Simulation summary

Within DFT-r2SCAN, an O atom (bonded to 1 In and 2 Ga; 3.24 Å from the defect) at interstitial H (charge +1; as a hydroxyl; nearest metals Zn at 2.4 Å, In at 2.6 Å, Ga at 2.6 Å, In at 2.8 Å and In at 2.9 Å) in amorphous InGaZnO4 (cooled at 270 K/ps) (remark: such values missed their lab check; a learned potential made the glass) is found to have a ¹⁷O quadrupolar coupling constant C_Q of 3.70 MHz and an asymmetry η_Q of the quadrupole coupling tensor of 0.38.